When Fe2CoPd8 (C2/m, #12) is calculated with EAM (force field) (remark: without LO-TO splitting), the highest zone-center phonon frequency is 230 cm⁻¹.
When Ru6Al4CuNi (P3m1, #156) is calculated with PET-OMat-S (machine-learned potential) (remark: without LO-TO splitting), the highest zone-center phonon frequency is 349 cm⁻¹.
When TlNiScF6 (P312) is calculated with CHGNet 0.3.0 (machine-learned potential) (remark: without LO-TO splitting), the highest zone-center phonon frequency is 500 cm⁻¹.
We ran DFT-PBEsol on GdBi2O4Cl (P4/mmm, #123) (biaxially strained by -2% in the (001) plane) (remark: without LO-TO splitting) and found that its highest zone-center phonon frequency is 544 cm⁻¹.